First-principles data

interstitial H atom close to the interface of amorphous Al$_2$O$_3$ with single-layer WSe$_2$, 0.4 Å into the monolayer WSe2 from interface 2, bonded to 1 O at charge +1, bonded to 1 Al at charge -1
functional: r2SCAN+rVV10
remark: one site in one model; one charge is only metastable; includes a wider rearrangement of the stack; not converged with the cell's size; its depth differs with its charge; the same calculation in HSE06 missed its lab check
trap level E$_t$(+1/0) measured from E$_V$ of the WSe$_2$ monolayer: 2.20 eV